DFT-LDA gives the (0001) facet of RuNi2Cu2 [R-3m, #166] (film 10.2 angstroms in thickness) a density of electronic states g(E) within roughly 0.2 eV on either side of the Fermi level of 0.843 states/eV per atom.
HSE gives the (1 0 0) facet of Pt2Cu5Ge [Pbam, #55] (film 5.2 angstroms in thickness) (remark: doubtful: it includes the strain energy of another functional's geometry) a surface energy of 1.50 J m⁻².
r²SCAN gives Ge substituting for Si (site 2 of 3) in Mg9Si5 [P63/m] (1 in 10) an a of 7.146 Å, a lattice parameter c of 12.30 Å, an average bond length at the dopant site (7 nearest neighbors) of 2.758 Å and a change in average atomic volume of 0.279 %.
r²SCAN gives the (1 0 1) facet of Sr2Ag [I4/mcm, #140] (film 13.2 angstroms in thickness) a vacuum work function of 2.54 eV.
HSE12s predicts that Sr2Ca2Mg2P2BiSb [Cm, #8] (remark: doubtful: it includes the strain energy of another functional's geometry) has an energy of mixing ΔE_mix (reference states: SrCaMgPSb and SrCaMgPBi, both in space group Cmc21) of 1.142 meV/atom.
AM05 gives the neutral oxygen vacancy (VO) (site 3 of 4) in CuZn2P2O8 [P-1, #2] (26-atom supercell, referenced to the pure elements) (remark: doubtful: it includes the strain energy of another functional's geometry) a formation energy E_f of 4.05 eV.
vdW-DF2 predicts that the (11-20) facet of Ti2AgCu3 [P3m1, #156] (film 4.0 angstroms in thickness) has a vacuum work function of 4.26 eV.
PET-MAD-S 1.6 (machine-learned potential) predicts that Ca2ScAl2Se6 [C2, #5] has a mean atomic volume of 23.7 A^3/atom.